{"formula": "Hf2MnNi9", "sg": "P4/mmm", "xc": "r²SCAN", "D(E) averaged from about 0.4 eV below to about 0.4 eV above E_F [states/eV per atom]": 0.472, "spin polarization ratio near the Fermi energy [%]": -27.11, "highest spin moment of any atom [μB]": 3.813}
{"formula": "Ti8N3O", "sg": "C2/m", "xc": "GGA-PBEsol", "D(E) averaged from about 0.4 eV below to about 0.4 eV above E_F [states/eV per atom]": 0.760}